Computed values

Crystal & Symmetry & Case & Theory & Remark & Theoretical E_gap [eV] & experimental value \\
\hline
copper monoiodide (CuI) & P3̄m1 & freestanding sheet, layer number N = 1 & HISS+SOC & - & 3.55 & bulk CuI (zincblende, F-43m): band gap = 3.1 eV \\
TiTa & P4/nmm & (001) slab, film thickness 12.9 Å & r²SCAN & - & 0.00 & - \\
Y4AuAl3 & P4/mmm & (110) surface, 5.0 Å film & HSE06 & - & 0.00 & - \\
NdNi₂Sb₂ & P4/nmm & - & PBEsol+DMFT & 4f levels left out & 0.00 & - \\
Cs₂KRbIn₄O₄ & P1 & - & r²SCAN & - & 1.06 & - \\
ZrPd₂Au & I4/mmm & (100) slab, film thickness 4.0 Å & HSE06 & - & 0.00 & - \\
CeTiGe & P4/nmm & (100) slab, film thickness 10.0 Å & LDA & - & 0.00 & bulk CeTiGe (tetragonal, P4/nmm): band gap = 0 eV (a metal, no gap) \\
Bi2Te2Se & P21/m & (010) surface, 8.7 Å film & HSE06 & doubtful: the cells may differ in a second way, such as a distortion that only some of them made, so their differences needn't come from the stated change & 1.14 & bulk Bi2Te2Se (R-3m): band gap = 0.3 eV \\